Simulation summary

With GGA-PBEsol, we obtain for a neutral La vacancy (site 3 of 5) in La14YAl in P4/mmm (32-atom cell) a DOS within ~0.4 eV of E<sub>F</sub> of 1.500 states/eV per atom.

Calculations on Sc substituting for Zr in Hf3ZrBi2P2 in P3m1 (1 in 4) with HISS yield a DOS within ~0.4 eV of E<sub>F</sub> of 0.264 states/eV per atom.